{"compound": "AgBiPCl", "space_group": "R3m, No. 160", "method": "PET-MAD-S 1.6+D3(BJ) (machine-learned potential)", "mean atomic volume [Å^3/atom]": 23}
{"compound": "Y4Sb2S3", "space_group": "P-6m2", "method": "PBEsol", "mean atomic volume [Å^3/atom]": 27}
{"compound": "Li4Zn4AsP3", "space_group": "P-43m, No. 215", "method": "RPBE", "mean atomic volume [Å^3/atom]": 17}
{"compound": "HfTiO4", "space_group": "Pc, No. 7", "method": "CHGNet 0.3.0 (machine-learned potential)", "mean atomic volume [Å^3/atom]": 11}